At the r2SCAN+rVV10 on r2SCAN geometries level, one impact of a neutral 25 eV Ne atom on silicon (100) (clean p(2×2) buckled-dimer starting surface, added fluorine coverage 13.5 nm⁻²) (normal incidence aimed 0.72 Å from F and 1.81 Å from Si, these being 1.0 Å above and 0.2 Å below the top respectively, slab at 0 K) (remark: not checked against measurements; one trajectory, not a mean; too near zero to tell its sign) shows a lasting energy change (of the relaxed slab and whatever left it, at rest, over the untouched slab and the free projectile) of -0.06 eV.